Computed values

Cu (Fm-3m), Bi on Cu's site at the extrinsic stacking fault on (111)
functional: r2SCAN meta-GGA
remark: this method missed its lab check
Δγ per 1% of sites (dilute random solution estimate): -11.3 mJ/m²

Be-doped, O-deficient tetragonal ZrO₂ (P42/nmc) with Be on 9.38% of cation sites and compensating vacancies on 4.69% of O sites, stress-free, Zr₂₉Be₃O₆₁ SQS supercell, one configuration
functional: r2SCAN+rVV10
remark: not checked against measurements; the tetragonal cell is distorted, and is tetragonal only on average
bulk modulus (Voigt–Reuss–Hill average): 192 GPa
Hill-averaged shear modulus: 76 GPa